First-principles data

formula & space group & system & functional & remark & result \\
\hline
Y$_{2}$AuCuSi$_{2}$ & No. 187 & - & HSE06 hybrid DFT & - & density of states N(E) averaged over approximately E$_{F}$ ± 0.4 eV 0.348 states/eV per atom \\
Nb$_{6}$Mo$_{5}$Al & No. 12 & - & optB88-vdW & - & density of states N(E) averaged over approximately E$_{F}$ ± 0.4 eV 0.664 states/eV per atom \\
Ca3Pd9B2Ge & P-3 & Cd substituting for Ca (12-fold site), 1 in 9 & r2SCAN+SOC & - & density of states N(E) averaged over approximately E$_{F}$ ± 0.4 eV 0.325 states/eV per atom \\
TaSn$_{2}$S$_{4}$Se$_{2}$ & No. 12 & neutral missing sulfur atom (V$_{S}$) (next to 1 Sn and 2 Ta), supercell of 27 atoms & HSE06+D3(BJ) & - & density of states N(E) averaged over approximately E$_{F}$ ± 0.4 eV 0.145 states/eV per atom \\
Fe2Pd5 & P-1 & Al substituting for Fe, 1 in 8 & DFT (PBEsol) & - & density of states N(E) averaged over approximately E$_{F}$ ± 0.4 eV 0.807 states/eV per atom; spin polarization P close to the Fermi level -53.22 %; total magnetization of the cell 27.48 Bohr magnetons; largest on-site spin moment 3.196 Bohr magnetons \\
Ti$_{6}$ZnBi & No. 200 & magnesium at the bismuth position (Mg$_{Bi}$), substitution level 1/4 & DFT (PBEsol) & doubtful: the average over energy may be far from the value at the Fermi level itself, and can even change the other way & density of states N(E) averaged over approximately E$_{F}$ ± 0.4 eV 1.355 states/eV per atom \\
Nb3W3Mo & Cm & - & HISS & - & density of states N(E) averaged over approximately E$_{F}$ ± 0.4 eV 0.528 states/eV per atom \\
NiBi$_{2}$O$_{6}$ & No. 136 & chlorine at the oxygen position (Cl$_{O}$) (next to 1 Ni), substitution level 1/24 & r2SCAN+rVV10 & - & density of states N(E) averaged over approximately E$_{F}$ ± 0.4 eV 0.091 states/eV per atom; spin polarization P close to the Fermi level -18.19 %; total magnetization of the cell 7.952 Bohr magnetons; largest on-site spin moment 1.655 Bohr magnetons \\
HgSbAs & No. 156 & bismuth at the antimony position (Bi$_{Sb}$), substitution level 1/9 & r2SCAN meta-GGA & doubtful & density of states N(E) averaged over approximately E$_{F}$ ± 0.4 eV 0.250 states/eV per atom \\
YB$_{4}$ & No. 127 & aluminum at the boron position (Al$_{B}$) (site 1 of 3), substitution level 1/32 & HSEsol & - & density of states N(E) averaged over approximately E$_{F}$ ± 0.4 eV 0.103 states/eV per atom \\
V$_{3}$Se$_{4}$ & No. 176 & - & DFT-LDA & - & density of states N(E) averaged over approximately E$_{F}$ ± 0.4 eV 0.679 states/eV per atom \\
FeSi-type PtAl & - & manganese at the platinum position (Mn$_{Pt}$), with 6.25% manganese & DFT (PBEsol) & - & density of states N(E) averaged over approximately E$_{F}$ ± 0.4 eV 0.240 states/eV per atom; spin polarization P close to the Fermi level -39.80 %; total magnetization of the cell 3.675 Bohr magnetons; largest on-site spin moment 3.226 Bohr magnetons \\
Sr$_{5}$Pd$_{2}$Ag & No. 69 & neutral nitrogen interstitial (N$_{i}$), supercell of 32 atoms & DFT-LDA & - & density of states N(E) averaged over approximately E$_{F}$ ± 0.4 eV 0.549 states/eV per atom \\
Sc$_{2}$MnMoO$_{6}$ & No. 146 & - & r2SCAN meta-GGA & - & density of states N(E) averaged over approximately E$_{F}$ ± 0.4 eV 0.302 states/eV per atom; spin polarization P close to the Fermi level 99.99 %; largest on-site spin moment 4.367 Bohr magnetons \\
In$_{4}$B$_{4}$P$_{2}$Sb$_{5}$As & No. 42 & - & r2SCAN meta-GGA & - & density of states N(E) averaged over approximately E$_{F}$ ± 0.4 eV 0.084 states/eV per atom; E$_{mix}$ (ref. In$_{2}$B$_{2}$PSb$_{3}$ and In$_{2}$B$_{2}$PAs$_{3}$, both P$\bar{4}$m2) 0.114 meV atom⁻¹ \\
AuAl7 & Fm-3m & neutral Au vacancy, 64-atom cell & HSE06 hybrid DFT & - & density of states N(E) averaged over approximately E$_{F}$ ± 0.4 eV 0.305 states/eV per atom \\
Hf6CuZn5 & C2/m & neutral Hf vacancy (next to 1 Cu and 7 Zn), 24-atom cell & r2SCAN meta-GGA & - & density of states N(E) averaged over approximately E$_{F}$ ± 0.4 eV 0.781 states/eV per atom \\
VNbO$_{4}$ & No. 187 & neutral antisite niobium on the vanadium sublattice (Nb$_{V}$), supercell of 24 atoms & HSE06+D3(BJ) & - & density of states N(E) averaged over approximately E$_{F}$ ± 0.4 eV 0.154 states/eV per atom; spin polarization P close to the Fermi level -34.41 %; total magnetization of the cell 7.827 Bohr magnetons; largest on-site spin moment 1.122 Bohr magnetons \\
ScCu$_{2}$Ag$_{3}$ & No. 44 & - & WC & - & density of states N(E) averaged over approximately E$_{F}$ ± 0.4 eV 0.544 states/eV per atom \\
ordered ScMnSi$_{0.75}$Ge$_{0.25}$ & No. 6 & - & HSE06 hybrid DFT & - & density of states N(E) averaged over approximately E$_{F}$ ± 0.4 eV 0.382 states/eV per atom; spin polarization P close to the Fermi level -59.10 %; largest on-site spin moment 4.163 Bohr magnetons; E$_{mix}$ (ref. ScMnSi and ScMnGe, both Pnma) -0.579 meV atom⁻¹ \\
TiMn$_{7}$In & No. 44 & - & vdW-DF-cx & doubtful & density of states N(E) averaged over approximately E$_{F}$ ± 0.4 eV 1.088 states/eV per atom; spin polarization P close to the Fermi level 9.21 %; largest on-site spin moment 2.761 Bohr magnetons \\
ordered LaAl$_{0.25}$Ga$_{0.75}$ & No. 12 & - & r2SCAN meta-GGA & - & density of states N(E) averaged over approximately E$_{F}$ ± 0.4 eV 0.557 states/eV per atom; modulus of rigidity (Hill average) 35.62 GPa; Young's modulus (Voigt–Reuss–Hill average) 88.84 GPa; E$_{mix}$ (ref. LaAl and LaGa, both Cmcm) -17.20 meV atom⁻¹; VRH Poisson's ratio 0.247; polycrystalline longitudinal sound velocity 4.060 km/s \\
SrMg$_{6}$Ga$_{2}$ & No. 123 & - & DFT (PBEsol) & - & density of states N(E) averaged over approximately E$_{F}$ ± 0.4 eV 0.403 states/eV per atom \\
Fe$_{9}$Co$_{2}$Pt & No. 123 & neutral missing cobalt atom (V$_{Co}$), supercell of 24 atoms & HSE06 hybrid DFT & - & density of states N(E) averaged over approximately E$_{F}$ ± 0.4 eV 0.337 states/eV per atom; spin polarization P close to the Fermi level -40.60 %; total magnetization of the cell 59.39 Bohr magnetons; largest on-site spin moment 3.245 Bohr magnetons \\
Ti$_{2}$TaB$_{6}$ & No. 162 & neutral hydrogen interstitial (H$_{i}$), supercell of 27 atoms & r2SCAN+SOC & - & density of states N(E) averaged over approximately E$_{F}$ ± 0.4 eV 0.221 states/eV per atom \\
Zr$_{3}$NbC$_{2}$N$_{2}$ & No. 187 & tungsten at the niobium position (W$_{Nb}$), substitution level 1/4 & HISS & - & density of states N(E) averaged over approximately E$_{F}$ ± 0.4 eV 0.244 states/eV per atom \\
W$_{2}$MoReS$_{8}$ & No. 44 & bismuth at the tungsten position (Bi$_{W}$), substitution level 1/4 & r2SCAN meta-GGA & - & density of states N(E) averaged over approximately E$_{F}$ ± 0.4 eV 0.365 states/eV per atom \\
KFeAs & No. 129 & copper at the iron position (Cu$_{Fe}$), substitution level 1/8 & mBEEF & - & density of states N(E) averaged over approximately E$_{F}$ ± 0.4 eV 0.552 states/eV per atom; spin polarization P close to the Fermi level 16.32 % \\
Ti$_{3}$Mn$_{8}$Ga & No. 156 & - & vdW-DF2 & - & density of states N(E) averaged over approximately E$_{F}$ ± 0.4 eV 1.286 states/eV per atom \\
AuAg$_{2}$GeSe$_{4}$ & No. 82 & neutral helium interstitial (He$_{i}$), supercell of 32 atoms & SG4 & - & density of states N(E) averaged over approximately E$_{F}$ ± 0.4 eV 0.478 states/eV per atom \\
Ti$_{3}$Ir$_{2}$Ge$_{3}$ & No. 189 & neutral antisite titanium on the iridium sublattice (Ti$_{Ir}$), supercell of 24 atoms & MS0 & doubtful: the average over energy may be far from the value at the Fermi level itself, and can even change the other way & density of states N(E) averaged over approximately E$_{F}$ ± 0.4 eV 0.625 states/eV per atom \\
ordered BaSi$_{0.5}$Ge$_{1.5}$ & No. 44 & - & DFT (PBEsol) & - & density of states N(E) averaged over approximately E$_{F}$ ± 0.4 eV 0.486 states/eV per atom \\